| Formula | Symmetry | Method | Theoretical minimum direct band gap [eV] |
|---|---|---|---|
| AgBiF4 | Cmmm | HSEsol | 3.217 |